When an interstitial Cs impurity in hydrogenated silicon nitride dielectric (amorphous SiN:H, [H] = 20 at.%) (q = +1, average of the lowest-energy sites of the cells) is calculated with DFT-r2SCAN (remark: this method missed its lab check; the glass is a bond-switching model; the guest binds to a flaw of the glass in some cells), the distance from Cs to its nearest atom is 2.66 Å.

We ran DFT-r2SCAN on amorphous Si3N4 with one added Cs atom (q = +1, average of the lowest-energy sites of the cells) (remark: this method missed its lab check; a learned potential made the glass; the guest binds to a flaw of the glass in some cells) and found that its distance from Cs to its nearest atom is 2.68 Å.